Calculated properties

* Rb₂Li₂PbO₄ [C2/m], (010) surface, 3.4 Å thick: r²SCAN surface energy σ 0.68 J m-2
* Ag2GeTe3 [Cc], (010) surface, 13.3 Å film: r²SCAN surface energy σ 0.28 J m-2
* V₂Al₃ [P4₁32], (001) surface, 6.6 Å thick: PET-OMat-S (machine-learned potential) surface energy σ 1.74 J m-2
* Cr2GaC [R-3m], (11-20) surface, 8.5 Å film: HSE12 (remark: doubtful: it includes the strain energy of another functional's geometry) surface energy σ 1.62 J m-2
* Y3IrAg2 [P-3m1], (10-10) surface, 8.6 Å film: PBEsol surface energy σ 1.21 J m-2
* Ni₃Ge₄ [C2/m], (001) surface, 14.0 Å thick: HISS (remark: doubtful: it includes the strain energy of another functional's geometry) surface energy σ 1.30 J m-2
* FrSeO₂F [P2₁/m], (010) surface, 9.9 Å thick: PBEsol surface energy σ 0.18 J m-2
* Cu2GeSe3 [Cmc21], (100) surface, 11.7 Å film: SevenNet-l3i5 (machine-learned potential) surface energy σ 0.16 J m-2
* MgNi6Ge6 [P6/mmm], (10-11) surface, 11.4 Å film: HSE06 (remark: doubtful: it includes the strain energy of another functional's geometry) surface energy σ 1.13 J m-2
* BaNi₂Ga₂ [I4/mmm], (100) surface, 4.2 Å thick: PBEsol surface energy σ 0.87 J m-2
* HfAgGe₂ [P4/nmm], (101) surface, 3.6 Å thick: r²SCAN surface energy σ 1.41 J m-2
* Cd₃Hg₂S₂Te₃ [Cm], (010) surface, 6.6 Å thick: PET-OMat-S (machine-learned potential) surface energy σ 0.18 J m-2